DFT results

Q: What does r2SCAN give for a (10-10) slab of Sc6MoAs2 (scandium molybdenum arsenide) (P-62m, no. 189) (film 12.6 angstroms in thickness)?
A: The average DOS within approximately ±0.2 eV of the Fermi level is 0.758 states/eV per atom.

Task: estimate the LDA result for Si substituting for P in Al2PAs (C2/m) (1 in 12).
Answer: average DOS within approximately ±0.4 eV of the Fermi level 0.255 states/eV per atom

Q: What does TASK give for a (101) slab of BaCaPb intermetallic (P4/nmm, no. 129) (film 17.8 angstroms in thickness)?
A: The E_vac − E_VBM is 3.5 eV.

Task: estimate the r2SCAN result for the point defect Va(Ge)^0 (site 4 of 4) in Ge2Si3 (Cm, no. 8) (30 atoms per supercell).
Answer: mean outward relaxation of the nearest neighbours around the defect -0.627 angstrom and greatest distance moved by any host atom 2.213 angstrom